crystal & symmetry & functional & result \\
\hline
Ca3Ga4Al4 & Immm & r2SCAN & optical absorption per unit volume of a small spherical particle in water between 400 and 700 nm 10 μm²/μm³; optical absorption per unit volume of a small spherical particle in water between 700 and 1350 nm 3.3 μm²/μm³ \\
Zn2KCs3H8 & No. 164 & r2SCAN & average Bader charge of Cs 0.81 e; average Bader charge of K 0.79 e; average Bader charge of Zn 0.63 e; average Bader charge of H -0.56 e \\
Y$_2$AgIn$_2$ & C2/m & r2SCAN & volume 26 Å^3/atom \\
TiCo$_4$Al$_3$ & I4/mmm & r2SCAN & reflectance at 450 nm 48 %; reflectance at 550 nm 47 %; reflectance at 633 nm 43 %; reflectance at 650 nm 43 % \\